Computed values

With TASK on r²SCAN geometries, we obtain for GaAs (F-43m) with Pb on 1.56% of the Ga sites (3.4×10²⁰ cm⁻³) (periodic array of neutral dopants, at the undoped r2SCAN lattice, no spin-orbit coupling) (remark: not checked against measurements) a calculated mean energy of the majority-spin Pb s level in the gap (above the valence band edge) of 1.35 eV, a calculated bottom of the majority-spin Pb s level in the gap (above the valence band edge) of 1.24 eV, a calculated top of the majority-spin Pb s level in the gap (above the valence band edge) of 1.42 eV, a filling of the majority-spin Pb s level in the gap of 93 % and a share on Pb of the majority-spin Pb s level in the gap of 27 %.